At the r²SCAN level, an interstitial Br atom in Nb5Ba2O9 (P4/mmm) shows a change in the cell's net magnetic moment due to a single bromine interstitial of 0.00 Bohr magnetons.